[r²SCAN] N3≡Ga• dangling bond near the SiO2/GaN polar-face interfaces, 0.7 Å into the GaN from interface 1, the Ga face, (0001), of GaN against SiO2, total charge 0, reaction: Ga• + HCl → Ga-Cl + H (remark: one path at one site in one model; the released atom ends up bonded, not free; an end point may not be fully relaxed; more than one step, with one saddle converged; not checked against measurements): energy of the transition state relative to the neutral dangling bond alone and HCl in the gas = 1.26 eV